First-principles data

| Compound | Method | Remark | Result |
|---|---|---|---|
| a-Si0.56Ge0.36Ca0.08Ox | r2SCAN+rVV10 | a learned potential made the glass | mass density ρm 2.926 g/cm³; E 58.6 GPa; mean coordination of the cations 4.21; avg. bond length 1.760 Å; formation energy -2.54 eV atom⁻¹ |
| amorphous Sn55Ge29Zn16 oxide | r2SCAN | a learned potential made the glass | total dielectric constant (electronic + ionic) 12.3 |
| a-Ge0.35Se0.35As0.3 | r2SCAN with HSE06's shift | a learned potential made the glass | RI at 1550 nm 3.530 |
| a-Se0.64Si0.36 | r2SCAN | a learned potential made the glass | total dielectric constant (electronic + ionic) 5.82 |
| a-Se0.39Sb0.37Ge0.24 | r2SCAN with HSE06's shift | a learned potential made the glass | RI at 1550 nm 4.250 |
| amorphous silicon lanthanum boron oxynitride (Si0.55La0.4B0.05O0.851N0.616) | r2SCAN+rVV10 | a learned potential made the glass | mass density ρm 4.578 g/cm³; E 105 GPa; mean coordination of the cations 5.25; avg. bond length 2.168 Å; formation energy -2.48 eV atom⁻¹ |
| a-Ge0.59W0.22Hf0.19Ox | r2SCAN with HSE06's shift | a learned potential made the glass | calculated Tauc-plot optical bandgap 4.56 eV; RI at 633 nm 1.751 |
| amorphous Si83B17 oxide | r2SCAN with HSE06's shift | a learned potential made the glass | calculated Tauc-plot optical bandgap 8.33 eV; RI at 633 nm 1.472 |
| a-Si0.69Zr0.16Al0.15Ox | r2SCAN+rVV10 | a learned potential made the glass | mass density ρm 2.841 g/cm³; E 79.5 GPa; mean coordination of the cations 4.26; avg. bond length 1.733 Å; formation energy -3.08 eV atom⁻¹ |
| amorphous hafnium aluminum oxynitride (Hf0.55Al0.45O1.226N0.366) | r2SCAN with HSE06's shift | a learned potential made the glass | calculated Tauc-plot optical bandgap 4.22 eV; RI at 633 nm 2.084 |
| amorphous Al56K26Si18 oxide | r2SCAN+rVV10 | a learned potential made the glass | mass density ρm 2.458 g/cm³; E 60.7 GPa; mean coordination of the cations 4.83; avg. bond length 2.164 Å; formation energy -3.00 eV atom⁻¹ |
| a-Si3C7 (ρ = 2.266 g/cm³) | r2SCAN+rVV10 | a learned potential made the glass | E 167 GPa; average coordination number 3.39; avg. bond length 1.754 Å; formation energy 0.518 eV atom⁻¹; scalar pressure -2.8 GPa |
| a-Te0.54As0.19Ge0.17Si0.1 | r2SCAN with HSE06's shift | a learned potential made the glass; this method failed a lab check: Tauc gap, between like materials | calculated Tauc-plot optical bandgap 0.677 eV |
| amorphous silicon calcium aluminum oxynitride (Si0.7Ca0.24Al0.06O0.413N0.878) | r2SCAN with HSE06's shift | a learned potential made the glass | calculated Tauc-plot optical bandgap 4.91 eV; RI at 633 nm 1.888 |
| a-Hf0.5La0.25Te0.25Ox | r2SCAN+rVV10 | a learned potential made the glass | mass density ρm 7.259 g/cm³; E 81.6 GPa; mean coordination of the cations 5.88; avg. bond length 2.204 Å; formation energy -3.07 eV atom⁻¹ |
| amorphous zirconium lanthanum aluminum silicon oxynitride (Zr0.64La0.16Al0.12Si0.08O0.835N0.683) | r2SCAN with HSE06's shift | a learned potential made the glass | calculated Tauc-plot optical bandgap 3.34 eV; RI at 633 nm 2.388 |